Simulation summary

Ag boundary self-diffusion along the Σ5 (210)[001] symmetrical tilt GB in fcc Ag; DFT-PBEsol (remark: the same calculation in r2SCAN missed its lab check); silver vacancy formation energy: 0.23 eV; Ag self-interstitial atom formation energy: 0.33 eV